{"compound": "PdNiAl3", "space_group": "P3m1", "system": "neutral Al-on-Pd antisite, 30-atom cell", "method": "DFT-LDA", "electronic density of states near the Fermi level (within about 0.4 eV) [states/eV per atom]": 0.220}
{"compound": "L21 Co2CrSi", "method": "GGA-PBE", "electronic density of states near the Fermi level (within about 0.4 eV) [states/eV per atom]": 0.611, "degree of spin polarisation around EF [%]": 73.68, "maximum local spin moment [μB]": 2.036}
{"compound": "Hf4C3N", "space_group": "Pm-3m, No. 221", "method": "rSCAN", "electronic density of states near the Fermi level (within about 0.4 eV) [states/eV per atom]": 0.176}
{"compound": "ScInGa2Se6", "space_group": "P-3m1, No. 164", "system": "substitutional As on the Se site (next to 3 Ga), 1/18 substitution", "method": "GGA-PBE", "electronic density of states near the Fermi level (within about 0.4 eV) [states/eV per atom]": 0.289}